DFT results

| Crystal | Space group | Theory | Near-Fermi-level density of states (DOS, window half-width ≈ 0.4 eV) [states/eV per atom] |
|---|---|---|---|
| AlIn₅Ir₄Ni₂ | I4/mmm, No. 139 | WC | 0.353 |